Simulation summary

Within PET-OMat-S (machine-learned potential), cubic VCrRuGa in F-43m is found to have a formation energy per atom of -0.23 eV per atom.
monoclinic Au6Ag2In in C2/m was studied in OFR2 (remark: doubtful: it includes the strain energy of another functional's geometry), where its formation energy per atom equals -0.09 eV per atom.
Within optB86b-vdW, Y3Ru2Zn in P4/mmm (remark: doubtful: it includes the strain energy of another functional's geometry) is found to have a formation energy per atom of -0.37 eV per atom.
rhombohedral Li3WO3F3 in R3 was studied in r2SCAN, where its formation energy per atom equals -2.81 eV per atom.
tetragonal Zr2MoCu in P4/mmm was studied in r2SCAN, where its formation energy per atom equals -0.10 eV per atom.
Within PBEsol, Cd3O2S in Cc is found to have a formation energy per atom of -0.86 eV per atom.
Within r2SCAN, monoclinic PdNiAu2Sn6 in P21/c is found to have a formation energy per atom of -0.14 eV per atom.
Within PBEsol, Ba2SrGa in P4/mmm is found to have a formation energy per atom of -0.20 eV per atom.
monoclinic In2Sb4Te9 in Cm was studied in r2SCAN+D4 (remark: doubtful: it includes the strain energy of another functional's geometry), where its formation energy per atom equals -0.22 eV per atom.
tetragonal LaIr2Ge in I41/amd was studied in MACE-MPA-0 (machine-learned potential), where its formation energy per atom equals -0.77 eV per atom.
rhombohedral Mg2Hf2Pt3 in R-3m was studied in HSE06 (remark: doubtful: it includes the strain energy of another functional's geometry), where its formation energy per atom equals -1.01 eV per atom.
tetragonal Pd3Au in I4/mmm was studied in HSE06 (remark: doubtful: it includes the strain energy of another functional's geometry), where its formation energy per atom equals -0.08 eV per atom.
rhombohedral Ni3Sn4 in R-3m was studied in r2SCAN, where its formation energy per atom equals -0.17 eV per atom. Experiment gives Ni3Sn4 (phase not stated) a formation enthalpy of -168 kJ/mol (298 K, nominal composition Ni0.42Sn0.58, tin solution calorimetry).
monoclinic La6Te3SeS2 in C2/m was studied in vdW-DF (remark: doubtful: it includes the strain energy of another functional's geometry), where its formation energy per atom equals -1.88 eV per atom.
triclinic InGa3Al4SbAs7 in P1 was studied in PET-OMAD-S (machine-learned potential), where its formation energy per atom equals -0.30 eV per atom.
Within r2SCAN, orthorhombic Ti6AuGa5 in Immm is found to have a formation energy per atom of -0.52 eV per atom.
Y3MnAl3Ge2 in P-62m was studied in r2SCAN (remark: doubtful), where its formation energy per atom equals -0.72 eV per atom.
Within PBEsol, tetragonal Ti4MoCo3 in P4/mmm is found to have a formation energy per atom of -0.34 eV per atom.
Within HSE06, trigonal Ba6Pd2Zn in P-31m (remark: doubtful: it includes the strain energy of another functional's geometry) is found to have a formation energy per atom of -0.37 eV per atom.
BiSb2GaTe6 in Cm was studied in BEEF-vdW (remark: doubtful: it includes the strain energy of another functional's geometry), where its formation energy per atom equals -0.14 eV per atom.
Within SOGGA, monoclinic MnAu6Cd2 in C2/m (remark: not the ground state; doubtful: it includes the strain energy of another functional's geometry) is found to have a formation energy per atom of -0.11 eV per atom.
rhombohedral HfZr2Co9 in R-3m was studied in PET-OMat-S (machine-learned potential), where its formation energy per atom equals -0.27 eV per atom.
orthorhombic La3NbO7 in C2221 was studied in LAK (remark: doubtful: it includes the strain energy of another functional's geometry), where its formation energy per atom equals -3.64 eV per atom.
Co5BSi2 in I4/mcm was studied in SevenNet-l3i5 (machine-learned potential), where its formation energy per atom equals -0.44 eV per atom.